DFT results

Within r2SCAN with HSE06 band edges, interstitial P in zinc-blende GaP (space group F-43m) is found to have a (3+/2+) thermodynamic transition level above the valence band edge of 0.03 eV, a (3+/2+) thermodynamic transition level below the conduction band edge of 2.24 eV, a (2+/+) thermodynamic transition level above the valence band edge of 0.09 eV, a (2+/+) thermodynamic transition level below the conduction band edge of 2.18 eV, a (+/0) thermodynamic transition level above the valence band edge of 0.66 eV and a donor ionization energy (+/0) of 1.61 eV.
Within r2SCAN meta-GGA, the (1 0 0) surface plane of Fe2SSe3 (space group Pm) (Se termination above Fe) is found to have a mean surface energy γ of 1.37 J/m^2 and a mean surface stress (fxx + fyy)/2 (tension positive) of 1.6 N/m.
Al on Sn's site next to Sb on Sn's site in rutile SnO2 (space group P42/mnm) was studied in PBE0, where its (+/0) thermodynamic transition level above the valence band edge equals 0.83 eV.
Within PBE0, Cu_{i}-Ca_{Hf} in monoclinic HfO2 is found to have an E_bind (isolated defects minus complex) for (Ca_{Hf}-Cu_{i})^• from Ca_{Hf}′ + Cu_{i}^•• of 1.59 eV, an E_bind (isolated defects minus complex) for (Ca_{Hf}-Cu_{i})^× from Ca_{Hf}′′ + Cu_{i}^•• of 1.41 eV, an E_bind (isolated defects minus complex) for (Ca_{Hf}-Cu_{i})′ from Ca_{Hf}′′ + Cu_{i}^• of 0.78 eV and an E_bind (isolated defects minus complex) for (Ca_{Hf}-Cu_{i})′′′ from Ca_{Hf}′′ + Cu_{i}′ of 0.11 eV.
Within HSE06 hybrid DFT, the (1 1 0) surface plane of olivine-type GeHoNaO4 (2 O termination above GeO2, from the bulk band edges) (remark: 4f levels left out) is found to have an IP of 7.69 eV.
Within r2SCAN with HSE06 band edges, the point defect Mg_{Al} in AlPSeZn (space group R3m) (in the growth limit that most favours this defect) (remark: further charges may be stable) is found to have a formation energy with the Fermi level at midgap of 0.69 eV.
Within r2SCAN with HSE06 band edges, the point defect S_{F} in Ag2F8Zn3 (space group C2/m) (on the 4i (0.1, 0, 0.67) site) (remark: further charges may be stable) is found to have an unpaired electron number in the q = 0 state of 1 and an unpaired electron number in the q = -1 state of 0.00.
Within HSE06 hybrid DFT, interstitial H in BaPt2P3 (space group P21/c) is found to have a (+/0) thermodynamic transition level above the valence band edge of 0.46 eV and a donor ionization energy (+/0) of 0.01 eV.
Within r2SCAN meta-GGA, the (10-11) surface of Mg5Rh2 (space group P63/mmc) (ending in half a plane of Mg over Mg and 2 Rh) is found to have a surface energy γ of 1.14 J/m^2.
The (10-11) surface plane of Ca10Pt7Si3 (space group P63/mcm) (CaPt termination above Ca, PtSi, Pt, Ca and Ca) was studied in r2SCAN meta-GGA, where its electron work function equals 3.18 eV.
The (0 0 1) surface plane of IrSi2Sr (space group Cmcm) (IrSi2Sr termination above IrSi2Sr) was studied in r2SCAN meta-GGA, where its electron work function equals 3.66 eV.
The (1 1 1) surface plane of CuGe4O12Tb2 (space group P-1) (GeO termination above O) was studied in r2SCAN meta-GGA, where its displacement of surface germanium atoms away from the middle of the slab equals -0.46 Å and its displacement of surface oxygen atoms away from the middle of the slab equals -0.26 Å.
Within HSE06 hybrid DFT, the (2 1 1) surface plane of BC4CuN4 (space group P-43m) (2 N termination above 2 C (out of 3 C), CuBCN and 2 N, from the bulk band edges) is found to have an electron affinity (EA) of 3.62 eV.
Within r2SCAN+rVV10 with HSE06 band edges, the point defect Ni_{Mo} in 2H-MoS2 (remark: The perfect crystal gains by a distortion that a defect or a carrier set off in another calculation, so it is probably unstable at 0 K, and these numbers are for the undistorted form) is found to have a (+/0) thermodynamic transition level above the valence band edge of 0.03 eV, a donor ionization energy (+/0) of 1.41 eV, an acceptor ionization energy (0/-) of 0.62 eV, a (0/-) thermodynamic transition level below the conduction band edge of 0.82 eV, a (-/2-) thermodynamic transition level above the valence band edge of 1.22 eV and a (-/2-) thermodynamic transition level below the conduction band edge of 0.22 eV.
The (0 0 1) surface plane of Ga2Ge2O7 (space group P21/c) (half a plane of O termination above O, from the bulk band edges) was studied in HSE06 hybrid DFT, where its IP equals 9.91 eV.
N_{O}-Li_{Zn} in GaInO4Zn (space group P2/m) (ordered alloy) was studied in r2SCAN meta-GGA, where its (3+/-) thermodynamic transition level above the valence band edge equals 0.24 eV and its (-/2-) thermodynamic transition level above the valence band edge equals 1.99 eV.
The point defect In_{Te} in In6O12Te (space group R-3) was studied in DD-RSH-CAM (remark: further charges may be stable), where its (0/2-) thermodynamic transition level above the valence band edge equals 1.36 eV, its (0/2-) thermodynamic transition level below the conduction band edge equals 2.58 eV, its (2-/3-) thermodynamic transition level above the valence band edge equals 2.59 eV and its (2-/3-) thermodynamic transition level below the conduction band edge equals 1.35 eV.
The point defect Ca_{i} in CaS4Sc2 (space group Pnma) was studied in r2SCAN with HSE06 band edges (remark: further charges may be stable), where its (2+/+) thermodynamic transition level above the valence band edge equals 2.17 eV, its (2+/+) thermodynamic transition level below the conduction band edge equals 0.10 eV, its (+/0) thermodynamic transition level above the valence band edge equals 2.24 eV and its donor ionization energy (+/0) equals 0.02 eV.
The (11-1) surface of YAgW2O8 (space group C2/m) (ending in Ag over half a plane of O, half a plane of O and O, from the bulk band edges) was studied in HSE06 hybrid DFT, where its electron affinity (EA) equals 2.50 eV.
Within r2SCAN meta-GGA, the (0 1 0) surface plane of Ba2Ca3Mg2 (space group Cmmm) (Ba termination above Mg) is found to have an electron work function of 2.47 eV.
Within r2SCAN+rVV10, the (1 0 -1) surface plane of C16H20Cl2FeMnN6O2 (space group P-1) (3 H termination above H, from the bulk band edges) is found to have an electron affinity (EA) of 1.66 eV.
Within r2SCAN+rVV10 with HSE06 band edges, Fe on Ga's site in GaAl2Sb3 (space group Cc) (in the growth that favours it most) is found to have a formation energy with the Fermi level at midgap of 1.22 eV.
The point defect Si_{As} in pyrite-type As2Pt was studied in r2SCAN with HSE06 band edges, where its acceptor ionization energy (0/-) equals 0.00 eV and its (0/-) thermodynamic transition level below the conduction band edge equals 0.60 eV.
O vacancy in SrAs2O6 (space group P-31m) was studied in HSE06 hybrid DFT, where its (-/2-) thermodynamic transition level above the valence band edge equals 4.77 eV and its (-/2-) thermodynamic transition level below the conduction band edge equals 0.83 eV.